DFT results

- Rh2SbAs (space group Pmn21): r2SCAN As 4s electron count per atom (filled states) 1.7, centroid of the occupied As 4s PDOS (EF = 0) -12.12 eV, As 4p electron count per atom (filled states) 3.3, centroid of the occupied As 4p PDOS (EF = 0) -4.74 eV